Formula	Space group	Case	Method	Result
EuAuSi	P-6m2	-	r²SCAN	volume 23.0 Å³ per atom
Fe5NiAs6	C2/m	-	r²SCAN	density 7.43 g/cm³; cohesive energy 3.86 eV/atom; states at Fermi level 0.453 per eV per atom
NaLiS	P4/nmm	-	HSE06	calculated least direct gap 4.21 eV
Cu3ScS3	P21/m	-	HSE06	volume 16.9 Å³ per atom
Li8Sb2O9	C2/m	-	HSE06	calculated band gap 4.18 eV
CaLuO2(NO2)	Cmm2	-	HSE06	calculated band gap 3.19 eV
La4Cr4O11	Pm	-	r²SCAN+U	calculated band gap 1.68 eV
TlLaTe2	Fm-3m	-	r²SCAN+rVV10	density 7.92 g/cm³; cohesive energy 4.09 eV/atom
Li2Ni3RuO8	R-3	-	r²SCAN+U	density 4.99 g/cm³; energy above competing phases 7 meV/atom
Rb2Au3Tl	Pmma	-	r²SCAN	density 9.00 g/cm³; energy above competing phases -34 meV/atom; cohesive energy 2.64 eV/atom; states at Fermi level 0.09 per eV per atom
CrAsO3	P-31c	-	r²SCAN+rVV10	calculated least direct gap 2.71 eV
NbMn2Co4Si	P4/mmm	transition: Curie	PBE linear response	Curie-Weiss temperature by linear response 785 K; magnon bandwidth by linear response 724 meV; spin-wave stiffness by linear response 434 meV Å²